| Formula | System | Theory | Remark | Result |
|---|---|---|---|---|
| reaction Al(EtCp)I2* → AlI2* + (EtCp)* on Al-terminated Ni2Al3(10-11) | - | RPBE//rev-vdW-DF2 | - | apparent activation energy relative to the gas-phase reactant -0.59 eV |
| clean TiN(100) slab | W atom (in Cl4W; bonded to 4 Cl, and to N of the surface) of the adsorbed product of the step WCl5 → WCl4* + Cl*, 0.86 nm⁻² coverage | r²SCAN ΔSCF on r²SCAN+rVV10 geometries | its lab check passed, but had no case like this; may be in another magnetic state; its calibration, in a metal, may not carry over; the product may have lower forms; less sure for a transition metal in a compound | W 4f7/2 core-level binding energy relative to EF (calibrated against one experimental peak) 31.85 eV |